Calculated properties

Task: estimate the r2SCAN result for a slab cut parallel to the (101) plane of Co₂Sr₃O₄Cl₂ (thickness ≈ 8 Å, Fe substituted for the outermost Co) (remark: doubtful).
Answer: electron work function 3.45 eV

Task: estimate the r2SCAN+SOC result for a (0 1 0)-oriented surface of IrSr₂Ge (space group Amm2, orthorhombic) (11.8 Å thick layer).
Answer: electron work function 3.07 eV

Q: What does PBEsol give for a (1 1 0)-oriented surface of Cu₄Au (space group I4/mmm, tetragonal) (7.7 Å thick layer)?
A: The electron work function is 4.87 eV.

Q: What does HSE06 give for a (0 1 0)-oriented surface of Ni₃Fe₂Mn (space group Amm2, orthorhombic) (6.9 Å thick layer)?
A: The electron work function is 4.07 eV.

Task: estimate the PBEsol result for the (110) surface of Heusler TiPd2Sn (space group Fm-3m) (9.0 Å film).
Answer: electron work function 4.44 eV

Q: What does HSE06 give for a slab cut parallel to the (001) plane of SnLa (thickness ≈ 13 Å, Eu substituted for the outermost La)?
A: The electron work function is 3.36 eV.

Task: estimate the LDA result for a (1 1 0)-oriented surface of AlCo₂W (space group P4/mmm, tetragonal) (5.7 Å thick layer).
Answer: electron work function 4.95 eV

Q: What does GAM give for a (0 1 0)-oriented surface of NbHf₃CN₂ (space group Imm2, orthorhombic) (11.3 Å thick layer)?
A: The electron work function is 3.14 eV.

Task: estimate the PBEsol result for a neutral tellurium antisite on the manganese site (Te_{Mn}) in a sheet of MnTaTe₂ (32-atom supercell) (remark: doubtful).
Answer: electron work function 4.32 eV

Q: What does r2SCAN give for a (10-11)-oriented surface of Ga₄Mn₃ (space group R-3m, rhombohedral) (7.1 Å thick layer)?
A: The electron work function is 4.16 eV.

Q: What does mBEEF give for a sheet of Zr3TaSe8?
A: The electron work function is 5.33 eV.

Q: What does PBEsol give for a (11-20)-oriented surface of germanium carbide (space group P-6m2, hexagonal) (4.8 Å thick layer)?
A: The electron work function is 4.77 eV.